DFT results

With r²SCAN, we obtain for ordered Zr$_{0.5}$Ti$_{0.5}$C (space group P$\bar{3}$m1, no. 164) a density of states within about 0.4 eV of the Fermi level of 0.148 states/eV per atom, a shear modulus (Hill average) of 172.0 GPa, a Young's modulus (Hill average) of 416.8 GPa, an elastic constant C11 of 468.1 GPa, an elastic constant C12 of 125.5 GPa and an elastic constant C13 of 128.7 GPa.
Calculations on TiNbSnS6 (space group P-31c) with rev-vdW-DF2 (remark: doubtful: the average over energy may be far from the value at the Fermi level itself, and can even change the other way) yield a density of states within about 0.4 eV of the Fermi level of 0.276 states/eV per atom.
Calculations on TaCo$_3$ (space group R$\bar{3}$m, no. 166) with N12 yield a density of states within about 0.4 eV of the Fermi level of 1.120 states/eV per atom.
With WC, we obtain for TaIr$_3$ (space group Pmmn, no. 59) a density of states within about 0.4 eV of the Fermi level of 0.608 states/eV per atom.
With SOGGA, we obtain for ordered MoZrS$_{2.5}$Te$_{1.5}$ (space group P3m1, no. 156) a density of states within about 0.4 eV of the Fermi level of 0.419 states/eV per atom.
With HSE06, we obtain for W7Co6 (space group R-3m) (+1.2% biaxial strain in the (10-10) plane) a density of states within about 0.4 eV of the Fermi level of 0.511 states/eV per atom.
Calculations on Y$_3$P$_2$Bi (space group P$\bar{3}$m1, no. 164) (under an applied pressure of 4 GPa) with LDA yield a density of states within about 0.4 eV of the Fermi level of 0.257 states/eV per atom.
With AM05, we obtain for Ti8Si2C3N (space group Cm) a density of states within about 0.4 eV of the Fermi level of 0.487 states/eV per atom.